At the GGA-PBEsol level, a (001)-oriented surface of TlCu4S3 (thallium copper sulfide) in P4/mmm, no. 123 shows a work function of 3.7 eV.
At the r2SCAN meta-GGA level, a (130)-oriented surface of Zr3RuO (zirconium ruthenium oxide) in Cmcm, no. 63 shows a work function of 3.9 eV.
According to r2SCAN meta-GGA, a (10-15)-oriented surface of HfZr4N (hafnium zirconium nitride) in P6_3/mmc, no. 194 has a work function of 3.9 eV.
At the r2SCAN meta-GGA level, a (100)-oriented surface of Mn6Fe7 intermetallic in P-1, no. 2 shows a work function of 4.0 eV.
At the r²SCAN+rVV10 level, a (101)-oriented surface of Sr2Pd2Sb (strontium palladium antimonide) in C2/c, no. 15 shows a work function of 3.3 eV.
According to r2SCAN meta-GGA, a (102)-oriented surface of MnCoAl2 intermetallic in P4/mmm, no. 123 has a work function of 4.7 eV.
At the r²SCAN+rVV10 level, a (110)-oriented surface of PaScTc2 intermetallic in Fm-3m, no. 225 shows a work function of 4.0 eV.
According to r2SCAN meta-GGA, a (103)-oriented surface of LaPt2Si2 (lanthanum platinum silicide) in P4/nmm, no. 129 has a work function of 3.9 eV.
At the r2SCAN meta-GGA level, a (102)-oriented surface of K2MnO4 (potassium manganese oxide) in Pnma, no. 62 shows a work function of 3.6 eV.
At the r2SCAN meta-GGA level, a (010)-oriented AuSbS surface in Pnma, no. 62 shows a work function of 4.7 eV.
According to r²SCAN+rVV10, a (150)-oriented surface of TaNiB (tantalum nickel boride) in Cmcm, no. 63 (non-spin-polarized) has a work function of 4.8 eV.
According to r²SCAN+rVV10, a (211)-oriented surface of Y2Zn5Si (yttrium zinc silicide) in P2_1/m, no. 11 has a work function of 4.0 eV.
At the r2SCAN meta-GGA level, the (150) surface of LiMg2Ag2 in Cmcm shows a work function of 3.7 eV.
According to RPBE, the (011) surface of Pd5Ge in C2/m has a work function of 4.6 eV.
At the RPBE level, a (111)-oriented surface of U2Ni21B6 (uranium nickel boride) in Fm-3m, no. 225 (non-spin-polarized) shows a work function of 4.5 eV.
At the r2SCAN meta-GGA level, a (01-15)-oriented surface of Lu2Rh3Ge (lutetium rhodium germanide) in R-3m, no. 166 shows a work function of 3.9 eV.